Calculated properties

1. t-Hf0.5Zr0.5O2 (001) slab in vacuum (P42/nmc, 6 cation layers), 3.6 x 3.6 x 5.2 Å reference cell for hkl, interleaved Hf and Zr planes, top and bottom surfaces each with 1 HCl adsorbed per 26 Å² cell: HSE06 on r2SCAN+rVV10 geometries (remark: not checked against measurements; the film left that phase as it relaxed, and what it became depends on the search; sensitive to the arrangement of H; the k-mesh can miss a band edge) IP (average of both sides) 8.55 eV, EA (average of both surfaces) 3.60 eV, calculated energy gap (counting any surface states) 4.94 eV
2. Pca2_1 ZrO2 (001) slab in vacuum (6 cation layers), substitutional N (positive side) and F (negative side) on O sites, 1 of each per 27 Å², polar c-axis: HSE06 on r2SCAN+rVV10 geometries (remark: this method missed its lab check; the k-mesh can miss a band edge) IE from the bulk valence band edge (P⁺ face) 8.95 eV, IP (bulk VBM, P⁻ surface) 8.32 eV